BaSnS3 (space group P6_3/mmc, No. 194)
functional: GGA-PBEsol
remark: doubtful: the gap is so narrow that the bands may be inverted
CBM effective mass: 0.43 m0

Pb2HfZrO6 (space group P4/mmm, No. 123)
functional: GGA-PBEsol
remark: doubtful
CBM effective mass: 0.26 m0

CaAl2HfO6 (space group P4/mmm, No. 123)
functional: GGA-PBEsol
CBM effective mass: 0.55 m0

Mg2Pt3O8 (space group P6_3mc, No. 186)
functional: LDA+U
CBM effective mass: 1.34 m0

Al2SeS (space group Pmn21)
functional: GGA-PBEsol
remark: doubtful
CBM effective mass: 0.96 m0

YScAlInN4 (space group Cm, No. 8)
functional: RPBE
CBM effective mass: 0.44 m0

Ag2AlGaS4 (space group I-4, No. 82)
functional: PBEsol+D3(BJ)
CBM effective mass: 0.18 m0

MgZn5O6 (space group R3, No. 146), +2% (0001) biaxial strain
functional: vdW-DF-cx
CBM effective mass: 0.19 m0